Ga2TeSe2 [I41md], nitrogen-on-tellurium substitution, at the allowed chemical potentials that minimize its formation energy by r2SCAN+rVV10 with HSE06 band edges → defect formation energy E^f for a mid-gap Fermi level 3.25 eV
NiAuBi2(0001) [P-3m1], terminated by a half layer of Au over Bi by r²SCAN → specific surface energy 0.74 J m-2
α-MnTe [P63/mmc], (10-10) surface, ending in Te over 2 Mn, from the bulk band edges by r2SCAN+rVV10 → CBM depth below vacuum 4.42 eV
Cs2PtC2 [P-3m1], nitrogen-on-carbon substitution, at the allowed chemical potentials that minimize its formation energy by r2SCAN with HSE06 band edges (remark: further charges may be stable) → defect formation energy E^f for a mid-gap Fermi level -0.14 eV